SCAN run on TiNbAl6 (C2/m, monoclinic), point defect v_Al[0] (next to 8 Al, 3 Nb and 1 Ti), 24-atom host supercell finished: density of states within about 0.4 eV of the Fermi energy = 0.488 states/eV per atom
rSCAN run on Li3Ag3Sn2 (Pmmm, orthorhombic), point defect Zn_Ag (site 1 of 3), 16.7% Zn doping finished: density of states within about 0.4 eV of the Fermi energy = 0.292 states/eV per atom
PBE run on In2MnFeO6 (P-6m2, hexagonal) (remark: doubtful) finished: density of states within about 0.4 eV of the Fermi energy = 0.210 states/eV per atom
LDA run on CuGaS2 (R-3m, rhombohedral), point defect O_i[0], 28-atom host supercell finished: density of states within about 0.4 eV of the Fermi energy = 0.196 states/eV per atom